Simulation summary

Zr₂Au₂In (space group No. 136) by GGA-PBEsol → energy of formation -0.60 eV/atom
CaCuIn (space group P-62m) by HSE06 hybrid DFT (remark: doubtful: it includes the strain energy of another functional's geometry) → energy of formation -0.32 eV/atom
ThBrCl (space group No. 11), ultrathin sheet, 1 layer by PET-MAD-S 1.6 (machine-learned potential) (remark: doubtful: it includes the strain energy of another functional's geometry) → energy of formation -1.95 eV/atom
ZrCrB (space group P4/nmm) by SCAN+rVV10 → energy of formation -0.39 eV/atom
Ru2CoNi (space group R-3m) by HSE06 hybrid DFT (remark: doubtful: it includes the strain energy of another functional's geometry) → energy of formation 0.19 eV/atom
Rh₄Pt₅ (space group No. 139) by DFT-LDA → energy of formation -0.01 eV/atom
Ga₂Al₂BN₅ (space group No. 44) by DFT-LDA (remark: doubtful: it includes the strain energy of another functional's geometry) → energy of formation -1.15 eV/atom
ZrTi3Nb3 (space group P21/m) by vdW-DF-cx (remark: doubtful: it includes the strain energy of another functional's geometry) → energy of formation 0.07 eV/atom
V₂CuNi₅ (space group No. 65) by r2SCAN meta-GGA → energy of formation -0.17 eV/atom
PtGeS₂Se (space group No. 12) by rVV10 → energy of formation -0.39 eV/atom
MoRh₂Zn (space group No. 123) by HSE06 hybrid DFT (remark: doubtful: it includes the strain energy of another functional's geometry) → energy of formation -0.40 eV/atom
CuBiSe₂ (space group No. 62) by r²SCAN+SOC (remark: doubtful: it includes the strain energy of another functional's geometry) → energy of formation -0.26 eV/atom; vs measured: CuBiSe2 (phase not stated): formation enthalpy -105.9 kJ/mol, or -0.2744 eV/atom (298 K, EMF)
La₄Ir₂Rh (space group No. 12) by r²SCAN+D3(BJ) → energy of formation -0.71 eV/atom
Ru₄Ir (space group No. 166) by r²SCAN+SOC (remark: doubtful: it includes the strain energy of another functional's geometry) → energy of formation 0.06 eV/atom
Y3Sb2Te (space group P-3m1) by PET-OMat-S (machine-learned potential) → energy of formation -1.26 eV/atom
Y₃GaCu₄O₈ (space group No. 12) by GGA-PBEsol → energy of formation -2.10 eV/atom
Pt₄ZnAl₃ (space group No. 139) by GGA-PBEsol → energy of formation -0.86 eV/atom
HfZr₂Se₃Te₃ (space group No. 8), ultrathin sheet, 1 layer by mBEEF (remark: doubtful: it includes the strain energy of another functional's geometry) → energy of formation -1.17 eV/atom
Ti2Cr2CN3 (space group R-3m) by GGA-PBEsol → energy of formation -1.04 eV/atom
CaRuAsF (space group P4/nmm) by PET-MAD-S 1.6 (machine-learned potential) → energy of formation -2.09 eV/atom
RhPt₂Ni₅ (space group No. 139) by HSE06 hybrid DFT (remark: doubtful: it includes the strain energy of another functional's geometry) → energy of formation -0.25 eV/atom
Hf₂Pt₂S₃Se₅ (space group No. 8), ultrathin sheet, 1 layer by rVV10 → energy of formation -0.73 eV/atom
Mg₆Sn₅Bi (space group No. 71) by GGA-PBEsol → energy of formation -0.16 eV/atom
Hf4RhIn (space group P4/mmm) by OFR2 (remark: doubtful: it includes the strain energy of another functional's geometry) → energy of formation -0.41 eV/atom